r²SCAN predicts that CCrFe2Ga [P4/mmm, no. 123] has an interband ε2 (3 eV) of 13 and an interband ε2 (5 eV) of 12. r²SCAN gives BaCuZn4 [C2/m, no. 12] an interband ε2 (0.5 eV) of 66, an interband ε2 (0.75 eV) of 44, an interband ε2 (1 eV) of 38, an interband ε2 (1.25 eV) of 37, an interband ε2 (1.5 eV) of 30 and an interband ε2 (2 eV) of 26. r²SCAN gives Ba5Rh2Zn5 [C2/m] an interband ε2 (0.5 eV) of 52, an interband ε2 (0.75 eV) of 36, an interband ε2 (1 eV) of 28, an interband ε2 (1.25 eV) of 21, an interband ε2 (1.5 eV) of 18 and an interband ε2 (2 eV) of 13. r²SCAN predicts that ordered Ta0.5Nb1.5Se [C2/m, no. 12] has an interband ε2 (3 eV) of 15 and an interband ε2 (5 eV) of 11. r²SCAN gives CaCuY [I4mm, no. 107] an interband ε2 (3 eV) of 4.5 and an interband ε2 (5 eV) of 4.8. r²SCAN predicts that Ta6AlSn [Pm-3] has an interband ε2 (0.5 eV) of 70, an interband ε2 (0.75 eV) of 45, an interband ε2 (1 eV) of 23, an interband ε2 (1.25 eV) of 25, an interband ε2 (1.5 eV) of 27 and an interband ε2 (2 eV) of 26. r²SCAN gives La3Si2Zn3 [Cmcm, no. 63] an interband ε2 (0.5 eV) of 48, an interband ε2 (0.75 eV) of 27, an interband ε2 (1 eV) of 24, an interband ε2 (1.25 eV) of 23, an interband ε2 (1.5 eV) of 22 and an interband ε2 (2 eV) of 18. r²SCAN predicts that Mn8N [I4/mmm, no. 139] has an interband ε2 (3 eV) of 10 and an interband ε2 (5 eV) of 12. r²SCAN predicts that FeNiGaAl [Pmmm] has an interband ε2 (3 eV) of 11 and an interband ε2 (5 eV) of 8.1. r²SCAN gives Ni3Se4Ta [P-43m, no. 215] an interband ε2 (0.5 eV) of 21, an interband ε2 (0.75 eV) of 17, an interband ε2 (1 eV) of 12, an interband ε2 (1.25 eV) of 6.0, an interband ε2 (1.5 eV) of 5.1 and an interband ε2 (2 eV) of 2.4. r²SCAN gives PdPtCu2 [P4/mmm] an interband ε2 (3 eV) of 12 and an interband ε2 (5 eV) of 5.5. r²SCAN gives NScZnZr2 [P4/mmm, no. 123] an interband ε2 (0.5 eV) of 1.5, an interband ε2 (0.75 eV) of 4.7, an interband ε2 (1 eV) of 14, an interband ε2 (1.25 eV) of 24, an interband ε2 (1.5 eV) of 20 and an interband ε2 (2 eV) of 20.